Calculated properties

1. monoclinic As4Te4 [P2_1/c, no. 14], (111) surface: r2SCAN+rVV10 ionization potential 5.2 eV
2. tetragonal NaAgF4 [I4/mcm, no. 140], (100) surface: DFT-r2SCAN ionization potential 9.1 eV
3. trigonal CdTe [P-3m1, no. 164], (0001) surface: r2SCAN+rVV10 ionization potential 5.6 eV [measured: CdTe (phase not stated): ionisation energy = 5.78 eV (p-type, quoted as hole affinity)]
4. hexagonal TiGeSb2S6 [P6_322, no. 182], (0001) surface: r2SCAN+rVV10 ionization potential 4.7 eV